Simulation summary

Co₄Ni intermetallic [Immm] / PBEsol / density of states within about 0.2 eV of the Fermi level 1.095 states/eV per atom / spin polarisation near the Fermi level -72.20 % / largest spin moment on one atom 1.683 μB